Simulation summary

pristine α-Al2O3(0001), ordered monolayer of the amine C8H19N (R-NH2 → RNH2*, R = octyl), grafting density 2.56 molecules/nm², 1 per simulation cell / optB88-vdW on rev-vdW-DF2 geometries (remark: this kind of calculation missed its lab check; such changes were mostly too negative) / change in work function on coating (the step in the vacuum level, with no band bending): -1.84 eV
bare (-111)-oriented monoclinic HfO2 surface, ordered monolayer of the thiol C11H22S (R-SH → RS* + H*, R = undec-10-enyl, H* on a surface anion), grafting density 4.58 molecules/nm², 2 per simulation cell / BEEF-vdW on rev-vdW-DF2 geometries (remark: this kind of calculation missed its lab check; such changes were mostly too negative; protons moved, so the layer isn't quite the equation's product) / change in work function on coating (the step in the vacuum level, with no band bending): -0.41 eV
pristine (100) facet of Cu, ordered monolayer of the alkyne C10H18 (R-C≡CH → RCC* + ½ H2, R = octyl), grafting density 3.94 molecules/nm², 1 per simulation cell / BEEF-vdW on rev-vdW-DF2 geometries (remark: this kind of calculation missed its lab check; such changes were mostly too negative) / change in work function on coating: -1.44 eV